## Si:Ga ([Ga] = 10^20.4 cm⁻³) grown at 900 °C
Our DFT code (r2SCAN) results
common logarithm of the number of holes per cubic centimeter: 20.40
log10 concentration at the solubility limit (at./cm³): 20.09
supersaturation (μ − μ_sat): 0.158 eV

## beryllium-doped GaAs with a dopant concentration of 10^19.9 cm⁻³, annealed at 550 °C after growth at 720 °C, an anion share of 0.75 and a hydrogen partial pressure of 10^−1 bar
VASP (PBEsol) results
common logarithm of the number of holes per cubic centimeter: 19.90
common logarithm of the compensating charge per cubic centimetre: 15.1
log10 concentration at the solubility limit (at./cm³): 20.71
supersaturation (μ − μ_sat): -0.440 eV